First-principles data

crystal, space group, functional, energy above hull (E_hull) [meV per atom], density [g/cm3], formation energy per atom including spin-orbit coupling [eV/atom]
FeMgTl2F6, Immm, r²SCAN+U, 0.0, 7.11, -2.660